Computed values

compound	symmetry	method	Poisson's ratio (Voigt–Reuss–Hill average)	longitudinal wave velocity of the polycrystalline aggregate [km/s]	transverse sound velocity vt of the polycrystalline aggregate [km/s]	ΘD (elastic) [K]	experiment
NbMo	Imma	DFT-PBE	0.332	5.898	2.956	385.1	Nb0.5Mo0.5 (alloy, bcc, Im-3m): Debye temperature = 380 K (calorimetric)